Simulation summary

r2SCAN+rVV10 gives NbO$_2$(CO$_2$) (R$\bar{3}$m, #166) (remark: the magnetic order is undecided) a maximum on-site magnetic moment of 0.50 μ_B, a spontaneous magnetization of 0.15 T, a magnitude of the spin polarisation of the Fermi-level density of states of 100 % and a magnetic energy difference ΔE = E$_{other}$ − E$_{FM}$ (lowest-energy other order) of 0.0 meV per magnetic atom.

r2SCAN predicts that FeIr (I41/amd) has a maximum on-site magnetic moment of 3.05 μ_B, a spontaneous magnetization of 0.00 T, a magnitude of the spin polarisation of the Fermi-level density of states of 0.00 % and a magnetic energy difference ΔE = E$_{other}$ − E$_{FM}$ (lowest-energy other order) of -62 meV per magnetic atom.

r2SCAN predicts that ZrCrGe (Pnma) has a maximum on-site magnetic moment of 2.97 μ_B, a spontaneous magnetization of 0.00 T, a magnitude of the spin polarisation of the Fermi-level density of states of 0.00 % and a magnetic energy difference ΔE = E$_{other}$ − E$_{FM}$ (lowest-energy other order) of -210 meV per magnetic atom.

r2SCAN+rVV10 gives AlWO$_5$ (aluminum tungsten oxide) (P$\bar{4}$2$_1$m, #113) a maximum on-site magnetic moment of 0.54 μ_B, a spontaneous magnetization of 0.00 T, a magnitude of the spin polarisation of the Fermi-level density of states of 0.00 % and a magnetic energy difference ΔE = E$_{other}$ − E$_{FM}$ (lowest-energy other order) of -8 meV per magnetic atom.

r2SCAN+rVV10 predicts that intermetallic Mn$_2$NbSn (Fm$\bar{3}$m, #225) has a maximum on-site magnetic moment of 3.47 μ_B, a spontaneous magnetization of 0.97 T, a magnitude of the spin polarisation of the Fermi-level density of states of 32 % and a magnetic energy difference ΔE = E$_{other}$ − E$_{FM}$ (lowest-energy other order) of 166 meV per magnetic atom.

r2SCAN+rVV10 gives CrZn$_3$P$_4$ (chromium zinc phosphide) (Pc, #7) a maximum on-site magnetic moment of 3.02 μ_B, a spontaneous magnetization of 0.00 T and a magnetic energy difference ΔE = E$_{other}$ − E$_{FM}$ (lowest-energy other order) of -73 meV per magnetic atom.

PBEsol gives Cr$_3$GeC (Cmcm, #63) a maximum on-site magnetic moment of 0.87 μ_B, a spontaneous magnetization of 0.00 T, a magnitude of the spin polarisation of the Fermi-level density of states of 0.00 % and a magnetic energy difference ΔE = E$_{other}$ − E$_{FM}$ (lowest-energy other order) of -14 meV per magnetic atom.

r2SCAN+U predicts that Cr$_2$V$_2$O$_7$ (chromium vanadium oxide) (P$\bar{1}$, #2) has a maximum on-site magnetic moment of 2.41 μ_B, a spontaneous magnetization of 0.85 T and a magnetic energy difference ΔE = E$_{other}$ − E$_{FM}$ (lowest-energy other order) of 5 meV per magnetic atom.

r2SCAN gives intermetallic Y$_9$Fe$_4$Ni$_2$ (P$\bar{1}$, #2) a maximum on-site magnetic moment of 2.54 μ_B, a spontaneous magnetization of 0.00 T, a magnitude of the spin polarisation of the Fermi-level density of states of 0.00 % and a magnetic energy difference ΔE = E$_{other}$ − E$_{FM}$ (lowest-energy other order) of -12 meV per magnetic atom.

r2SCAN+U predicts that CoSc2ZrO6 (P-1) has a maximum on-site magnetic moment of 2.61 μ_B, a spontaneous magnetization of 0.00 T and a magnetic energy difference ΔE = E$_{other}$ − E$_{FM}$ (lowest-energy other order) of -1 meV per magnetic atom.

r2SCAN+rVV10 gives MoMn$_3$As$_3$ (molybdenum manganese arsenide) (P$\bar{1}$, #2) a maximum on-site magnetic moment of 3.86 μ_B, a spontaneous magnetization of 0.72 T, a magnitude of the spin polarisation of the Fermi-level density of states of 13 % and a magnetic energy difference ΔE = E$_{other}$ − E$_{FM}$ (lowest-energy other order) of -11 meV per magnetic atom.

r2SCAN+U predicts that La$_3$TiO$_6$ (lanthanum titanium oxide) (P1, #1) has a maximum on-site magnetic moment of 0.65 μ_B, a spontaneous magnetization of 0.00 T and a magnetic energy difference ΔE = E$_{other}$ − E$_{FM}$ (lowest-energy other order) of -5 meV per magnetic atom.

r2SCAN+U gives Fe$_7$(BF$_4$)$_2$F$_{19}$ (R$\bar{3}$, #148) a maximum on-site magnetic moment of 4.09 μ_B, a spontaneous magnetization of 0.13 T and a magnetic energy difference ΔE = E$_{other}$ − E$_{FM}$ (lowest-energy other order) of -125 meV per magnetic atom.

r2SCAN+U predicts that PbCu2O3 (C2/c) has a maximum on-site magnetic moment of 0.65 μ_B, a spontaneous magnetization of 0.00 T and a magnetic energy difference ΔE = E$_{other}$ − E$_{FM}$ (lowest-energy other order) of -10 meV per magnetic atom.

r2SCAN gives Sm$_2$MoMn$_3$Ge$_4$ (samarium molybdenum manganese germanide) (Pm, #6) (remark: 4f moments left out; the magnetic order is undecided) a maximum on-site magnetic moment of 3.84 μ_B, a spontaneous magnetization of 0.00 T and a magnitude of the spin polarisation of the Fermi-level density of states of 0.00 %.

r2SCAN+rVV10 predicts that SnIr2O7 (Pm) (remark: the magnetic order is undecided) has a maximum on-site magnetic moment of 0.63 μ_B, a spontaneous magnetization of 0.03 T, a magnitude of the spin polarisation of the Fermi-level density of states of 2 % and a magnetic energy difference ΔE = E$_{other}$ − E$_{FM}$ (lowest-energy other order) of -15 meV per magnetic atom.

r2SCAN gives Cu2ZrGeO6 (P1) a maximum on-site magnetic moment of 0.66 μ_B, a spontaneous magnetization of 0.00 T and a magnetic energy difference ΔE = E$_{other}$ − E$_{FM}$ (lowest-energy other order) of -6.3 meV per magnetic atom.

r2SCAN gives Ca$_3$Mn$_2$Ni$_4$As$_6$ (calcium manganese nickel arsenide) (I4/mmm, #139) a maximum on-site magnetic moment of 3.79 μ_B, a spontaneous magnetization of 0.00 T, a magnitude of the spin polarisation of the Fermi-level density of states of 0.00 % and a magnetic energy difference ΔE = E$_{other}$ − E$_{FM}$ (lowest-energy other order) of -332 meV per magnetic atom.

r2SCAN+rVV10 predicts that RuIrO5 (Cc) has a maximum on-site magnetic moment of 0.80 μ_B, a spontaneous magnetization of 0.00 T, a magnitude of the spin polarisation of the Fermi-level density of states of 0.00 % and a magnetic energy difference ΔE = E$_{other}$ − E$_{FM}$ (lowest-energy other order) of -52 meV per magnetic atom.

r2SCAN+rVV10 predicts that La$_4$AsO$_2$ (Cmcm, #63) (remark: the magnetic order is undecided) has a maximum on-site magnetic moment of 0.07 μ_B, a spontaneous magnetization of 0.05 T and a magnitude of the spin polarisation of the Fermi-level density of states of 11 %.

r2SCAN gives intermetallic Fe$_2$CoNi$_5$Al$_4$ (P$\bar{3}$m1, #164) a maximum on-site magnetic moment of 3.04 μ_B, a spontaneous magnetization of 0.00 T, a magnitude of the spin polarisation of the Fermi-level density of states of 0.00 % and a magnetic energy difference ΔE = E$_{other}$ − E$_{FM}$ (lowest-energy other order) of -8 meV per magnetic atom.

r2SCAN gives intermetallic MnInAl$_2$ (I4/mmm, #139) a maximum on-site magnetic moment of 3.64 μ_B, a spontaneous magnetization of 0.00 T, a magnitude of the spin polarisation of the Fermi-level density of states of 0.00 % and a magnetic energy difference ΔE = E$_{other}$ − E$_{FM}$ (lowest-energy other order) of -72 meV per magnetic atom.

r2SCAN+rVV10 predicts that Ho$_2$CrO$_2$S$_4$ (Immm, #71) (remark: 4f moments left out) has a maximum on-site magnetic moment of 3.25 μ_B, a spontaneous magnetization of 0.00 T and a magnetic energy difference ΔE = E$_{other}$ − E$_{FM}$ (lowest-energy other order) of -110 meV per magnetic atom.

r2SCAN+rVV10 gives Ni$_3$GeS$_5$ (Pbca, #61) (remark: the magnetic order is undecided) a maximum on-site magnetic moment of 1.00 μ_B, a spontaneous magnetization of 0.16 T, a magnitude of the spin polarisation of the Fermi-level density of states of 93 % and a magnetic energy difference ΔE = E$_{other}$ − E$_{FM}$ (lowest-energy other order) of 1 meV per magnetic atom.

r2SCAN gives MnHfN$_2$ (manganese hafnium nitride) (Pna2$_1$, #33) a maximum on-site magnetic moment of 3.80 μ_B, a spontaneous magnetization of 0.00 T and a magnetic energy difference ΔE = E$_{other}$ − E$_{FM}$ (lowest-energy other order) of -180 meV per magnetic atom.

r2SCAN+U predicts that PtCrO$_2$ (platinum chromium oxide) (R$\bar{3}$m, #166) has a maximum on-site magnetic moment of 2.40 μ_B, a spontaneous magnetization of 0.00 T, a magnitude of the spin polarisation of the Fermi-level density of states of 0.00 % and a magnetic energy difference ΔE = E$_{other}$ − E$_{FM}$ (lowest-energy other order) of -27.5 meV per magnetic atom.

r2SCAN+rVV10 gives BaWC2 (P1) (remark: the magnetic order is undecided) a maximum on-site magnetic moment of 0.12 μ_B, a spontaneous magnetization of 0.00 T and a magnitude of the spin polarisation of the Fermi-level density of states of 12 %.

r2SCAN+rVV10 predicts that V2AgZn4Ga (P4/mmm) has a maximum on-site magnetic moment of 2.34 μ_B, a spontaneous magnetization of 0.00 T and a magnitude of the spin polarisation of the Fermi-level density of states of 0.00 %.

r2SCAN predicts that Co$_4$Ge (cobalt germanide) (I4/m, #87) has a maximum on-site magnetic moment of 1.84 μ_B, a spontaneous magnetization of 1.42 T, a magnitude of the spin polarisation of the Fermi-level density of states of 62 % and a magnetic energy difference ΔE = E$_{other}$ − E$_{FM}$ (lowest-energy other order) of 90 meV per magnetic atom.

r2SCAN gives MnCoNi$_3$Be$_2$Si (P4/nmm, #129) a maximum on-site magnetic moment of 3.70 μ_B, a spontaneous magnetization of 0.00 T, a magnitude of the spin polarisation of the Fermi-level density of states of 0.00 % and a magnetic energy difference ΔE = E$_{other}$ − E$_{FM}$ (lowest-energy other order) of -80 meV per magnetic atom.

r2SCAN predicts that intermetallic LaTiAg$_6$ (P3m1, #156) has a maximum on-site magnetic moment of 0.52 μ_B, a spontaneous magnetization of 0.00 T and a magnitude of the spin polarisation of the Fermi-level density of states of 4 %.

r2SCAN gives orthorhombic FeB$_4$ (remark: the magnetic order is undecided) a maximum on-site magnetic moment of 0.13 μ_B, a spontaneous magnetization of 0.06 T, a magnitude of the spin polarisation of the Fermi-level density of states of 58 % and a magnetic energy difference ΔE = E$_{other}$ − E$_{FM}$ (lowest-energy other order) of 2 meV per magnetic atom.